Calculated properties

## ligand exchange reaction [In(H2O)6]³⁺ + C3H3N2⁻ → [In(C3H4N2)(OH)(H2O)4]²⁺ + H2O in water, ligand, in any protonation state: pyrazole
ωB97M-V/C-PCM//B3LYP-D4 with no outer waters results
remark: the same calculation in ωB97M-V/SMD missed its lab check
base-10 logarithm of the binding constant K at 25 °C: 33.1

## an intermediate of the gas-phase ligand exchange Pt(CH3)2(cod) + Si2H6 → PtH(CH3)(cod) + CH3SiH2SiH3, singlet, whose only reacting bonds are the old Pt-C and the new Pt-H; cod: 1,5-cyclooctadiene
ωB97X-D3(BJ) results
platinum–carbon distance for the bond that the reaction cleaves: 2.16 Å
Mayer bond index of the Pt-C bond that the reaction cleaves: 0.81
silicon–hydrogen distance for the bond that the reaction cleaves: 2.71 Å
Mayer bond index of the Si-H bond that the reaction cleaves: 0.04
distance between the Pt and H atoms that become bonded in the reaction: 1.62 Å
MBO of the Pt–H bond that forms in the reaction: 0.75

## CHNH2* → NH2* + CH* on Mo(110)
rev-vdW-DF2 results
remark: not checked against measurements
reaction energy for separately adsorbed reactants and products: -1.33 eV

## amorphous In-Ga-Zn oxide (In:Ga:Zn = 2:2:1), O atom (bonded to 3 In and 1 Ga; 2.67 Å from the defect) at interstitial H (charge -1; as H on metal; nearest metals In at 1.8 Å, In at 2.1 Å, Ga at 3.3 Å, Zn at 3.4 Å and In at 3.6 Å)
DFT-r2SCAN results
remark: such values missed their lab check; a learned potential made the glass; usually not the lowest form at this charge; the sign means little, as η is near 1
¹⁷O C_Q: -2.05 MHz
electric field gradient asymmetry parameter: 0.99

## methyl-terminated amorphous SiO2 with residual OH (2.8 Si-CH3 and 1.4 OH per nm²), a model of SiOCH, triethylaluminium adsorbed on a full inhibitor layer of (dimethylamino)trimethylsilane (bound by SiMe3(NMe2) + H* → SiC3H9* + C2H7N; 0.7 per nm²), supercell area of 1.45 nm²
transition-state theory on optB88-vdW//r2SCAN+rVV10 results
remark: not checked against measurements; one patch of a glass that a learned potential made; the slab may have a lower form; with estimated vibrations
molecular desorption activation energy from the local Arrhenius slope at 250 °C: 0.88 eV
lg(k_des/s⁻¹), molecular desorption, T = 150 °C: 9.0
lg(k_des/s⁻¹), molecular desorption, T = 250 °C: 11.1
lg(k_des/s⁻¹), molecular desorption, T = 350 °C: 12.4

## reaction Ru(tmm)(CO)3* → Ru(CH2C(CH)CH2)(CO)3* + H* on Ru(0001), tmm: trimethylenemethane
RPBE//rev-vdW-DF2 results
remark: this method puts whole depositions too far uphill; a ligand is bound by another atom than usual
reaction energy for separately adsorbed reactants and products: -0.58 eV

## a-InGaZnO (In:Ga:Zn = 1:2:1), In atom (bonded to 5 O; 2.83 Å from the defect) at interstitial H (charge -1; as H on metal; nearest metals Ga at 1.5 Å, Ga at 2.7 Å, In at 2.8 Å, Ga at 3.0 Å and Ga at 3.0 Å)
LAK on r2SCAN geometries results
remark: such values missed their lab check, which had only other elements; a learned potential made the glass; usually not the lowest form at this charge; includes a lasting rearrangement of the glass
C_Q(¹¹⁵In): -232 MHz

## a-InGaZnO (In:Ga:Zn = 10:1:1), O atom (neighbours In at 2.04 Å (which has 5 O), In at 2.22 Å (5 O), In at 2.24 Å (6 O); 2.84 Å from the defect) at an O vacancy holding one H (charge -1; as H on metal; the missing O was bonded to 4 In; nearest metals In at 2.2 Å, In at 2.4 Å, In at 2.5 Å, In at 2.6 Å and In at 2.6 Å)
LAK on r2SCAN geometries results
remark: such values missed their lab check; a learned potential made the glass; it may ionize in a larger cell; metals trap two of the electrons, and in HSE06 such forms are almost never as stable as charge +1
¹⁷O C_Q: 4.19 MHz
electric field gradient asymmetry parameter: 0.56